{"formula": "4H-silicon carbide", "case": "Mg–As complex (Mg_Si–As_Si), 4H polytype, charge +1, spin 1, on the hexagonal site of Si and the quasi-cubic site of Si, about Cs symmetry, nucleus: Si with 4 C at 1.85 to 1.88 Å, 1.85 Å from the atom with the most spin, mean of 2 alike", "xc": "hybrid DFT (HSE06)", "N↑ − N↓ in the atom's Voronoi cell [electrons]": 0.003, "Ns↑ − Ns↓ in the atom's PAW sphere [electrons]": -0.003, "atomic p spin population ρp (PAW sphere) [electrons]": -0.005, "d-orbital spin population in the atom's PAW sphere [electrons]": 0.010}
{"formula": "β-silicon nitride", "sg": "P6₃/m", "case": "Pd atom occupying a Si lattice site (Pd_Si), charge +1, spin 1/2, about Cs symmetry, nucleus: Si with 4 N at 1.72 to 1.73 Å, 3.15 Å from the atom with the most spin, mean of 2 alike", "xc": "PBEsol on HSE06 geometries", "N↑ − N↓ in the atom's Voronoi cell [electrons]": 0.006}
{"formula": "α-quartz silica", "sg": "P3₂21", "case": "O–Zr complex (Oᵢ–Zr_Si), charge +1, spin 1/2, about C1 symmetry, nucleus: Si with 4 O at 1.60 to 1.62 Å, 3.61 Å from the atom with the most spin", "xc": "r²SCAN on HSE06 geometries", "N↑ − N↓ in the atom's Voronoi cell [electrons]": 0.000}
{"formula": "silicon", "case": "S–Pt complex (S_Si–Pt_Si), charge -1, spin 1/2, about Cs symmetry, nucleus: Si with 3 Si at 2.34 to 2.52 Å, 1 S at 2.66 Å and 1 Pt at 2.79 Å, 2.79 Å from the atom with the most spin", "xc": "hybrid DFT (HSE06)", "remark": "this charge is never the stable one", "N↑ − N↓ in the atom's Voronoi cell [electrons]": 0.004, "Ns↑ − Ns↓ in the atom's PAW sphere [electrons]": -0.002, "atomic p spin population ρp (PAW sphere) [electrons]": -0.003, "d-orbital spin population in the atom's PAW sphere [electrons]": 0.001}
{"formula": "cubic carbon", "sg": "Fd3̄m", "case": "Pd on a lattice site (Pd_C), charge 0, spin 1, about C3v symmetry, nucleus: Pd with 7 C at 1.85 to 2.50 Å, part of the defect and with the most spin", "xc": "PBEsol on HSE06 geometries", "N↑ − N↓ in the atom's Voronoi cell [electrons]": 0.487}
{"formula": "monoclinic hafnia", "sg": "P2₁/c", "case": "W–La complex (W_Hf–La_Hf), charge +2, spin 1/2, about C1 symmetry, nucleus: W with 7 O at 1.83 to 2.23 Å, part of the defect, 4.6 Å from the atom with the most spin", "xc": "hybrid DFT (HSE06)", "N↑ − N↓ in the atom's Voronoi cell [electrons]": 0.000}
{"formula": "hexagonal lanthana", "case": "Y–Al complex (Y_La–Al_La), charge -1, spin 1/2, about Cs symmetry, nucleus: La with 7 O at 2.41 to 2.94 Å, 3.64 Å from the atom with the most spin, mean of 2 alike", "xc": "DD-PBE0 on HSE06 geometries", "N↑ − N↓ in the atom's Voronoi cell [electrons]": 0.105}
{"formula": "rutile SnO2", "sg": "P42/mnm", "case": "Ga on Sn's site next to Zn on Sn's site, charge -2, spin 1/2, about Cs symmetry, nucleus: Sn with 6 O at 1.99 to 2.11 Å, 3.71 Å from the atom with the most spin", "xc": "DD-PBE0 on HSE06 geometries", "N↑ − N↓ in the atom's Voronoi cell [electrons]": 0.000}
{"formula": "sapphire (aluminum oxide)", "case": "vacancy–Hf complex (Va_Al–Hf_Al), charge 0, spin 1, about C1 symmetry, nucleus: Hf with 6 O at 1.90 to 2.25 Å, part of the defect, 3.48 Å from the atom with the most spin", "xc": "r²SCAN on HSE06 geometries", "N↑ − N↓ in the atom's Voronoi cell [electrons]": -0.001}
{"formula": "HZO", "sg": "Pc", "case": "Ti–F complex (Ti_Hf–F_O), polar orthorhombic phase, Hf and Zr in alternate (001) planes, charge +2, spin 1/2, on the O site with 1 Hf and 2 Zr at a mean 2.11 Å, about C1 symmetry, nucleus: Zr with 7 O at 2.02 to 2.36 Å, 2.36 Å from the atom with the most spin", "xc": "PBEsol on HSE06 geometries", "N↑ − N↓ in the atom's Voronoi cell [electrons]": -0.003}
{"formula": "monoclinic ZrO2", "sg": "P21/c", "case": "Ga on Zr's site next to a vacancy of O, charge -2, spin 1/2, on the O site with 3 Zr at a mean 2.09 Å, about C1 symmetry, nucleus: Zr with 7 O at 2.05 to 2.28 Å, 3.38 Å from the atom with the most spin", "xc": "hybrid DFT (HSE06)", "N↑ − N↓ in the atom's Voronoi cell [electrons]": 0.047, "Ns↑ − Ns↓ in the atom's PAW sphere [electrons]": 0.003, "d-orbital spin population in the atom's PAW sphere [electrons]": 0.030}
{"formula": "zinc blende SiGe", "case": "Nb atom occupying a Si lattice site (Nb_Si), an ordered alloy, charge -1, spin 1, about Td symmetry, nucleus: Si with 4 Ge at 2.40 Å, 6.79 Å from the atom with the most spin, mean of 12 alike, the higher in isotropic coupling's size of 2 such", "xc": "PBEsol on HSE06 geometries", "N↑ − N↓ in the atom's Voronoi cell [electrons]": 0.002}
{"formula": "aluminum nitride", "case": "Sc–Hf complex (Sc_Al–Hf_Al), charge 0, spin 1/2, about C1 symmetry, nucleus: Sc with 4 N at 2.05 to 2.11 Å, part of the defect and with the most spin", "xc": "hybrid DFT (HSE06)", "N↑ − N↓ in the atom's Voronoi cell [electrons]": 0.306, "Ns↑ − Ns↓ in the atom's PAW sphere [electrons]": 0.006, "atomic p spin population ρp (PAW sphere) [electrons]": 0.029, "d-orbital spin population in the atom's PAW sphere [electrons]": 0.197}
{"formula": "hafnon (hafnium silicate)", "case": "Cu atom occupying a Hf lattice site (Cu_Hf), charge -1, spin 1, about C2v symmetry, nucleus: Si with 4 O at 1.61 to 1.63 Å, 2.67 Å from the atom with the most spin", "xc": "hybrid DFT (HSE06)", "N↑ − N↓ in the atom's Voronoi cell [electrons]": -0.003, "Ns↑ − Ns↓ in the atom's PAW sphere [electrons]": -0.002, "atomic p spin population ρp (PAW sphere) [electrons]": -0.002, "d-orbital spin population in the atom's PAW sphere [electrons]": -0.002}
{"formula": "gallium nitride", "case": "Mn–As complex (Mn_Ga–As_N), charge +2, spin 1, about C3v symmetry, nucleus: Mn with 3 N at 1.80 to 1.81 Å and 1 As at 2.23 Å, part of the defect and with the most spin", "xc": "r²SCAN on HSE06 geometries", "N↑ − N↓ in the atom's Voronoi cell [electrons]": 2.133}
{"formula": "rutile titanium dioxide", "case": "Cr atom occupying a Ti lattice site (Cr_Ti), charge -1, spin 3/2, about D2h symmetry, nucleus: Cr with 6 O at 1.98 to 2.00 Å, part of the defect and with the most spin", "xc": "r²SCAN on HSE06 geometries", "N↑ − N↓ in the atom's Voronoi cell [electrons]": 2.739}